{"compound": "ZrTiAs", "space_group": "I4/mmm", "method": "DFT-r2SCAN", "ΔE_f [eV/atom]": -1.1}
{"compound": "LaPd6Sn4", "space_group": "P-6m2", "method": "DFT-r2SCAN", "ΔE_f [eV/atom]": -0.7}
{"compound": "Au6InAl2", "space_group": "C2/c", "method": "r2SCAN+rVV10", "ΔE_f [eV/atom]": -0.2}
{"compound": "Gd2Co7B3", "space_group": "P6/mmm", "system": "(10-13) surface", "method": "DFT-r2SCAN", "surface energy σ [J m-2]": 2.2}
{"compound": "Ba2Sn", "space_group": "Pnma", "method": "r2SCAN+rVV10", "shear modulus [GPa]": 12, "Young's modulus of elasticity [GPa]": 30}
{"compound": "BaMg3GeN4", "space_group": "Cm", "method": "DFT-HSE06", "net magnetic moment μ [μB/atom]": 0.0}
{"compound": "β-BiFeO3(120) slab", "method": "r2SCAN+U", "E_vac − E_VBM [eV]": 5.7}
{"compound": "PbPd8O2(Se2O5)7(SeO3)", "space_group": "P1", "method": "HSE06+D3", "calculated band gap with SOC [eV]": 1.81, "mass density [g/cm3]": 5.12, "E_hull (compound itself excluded from the hull) [meV atom⁻¹]": 54}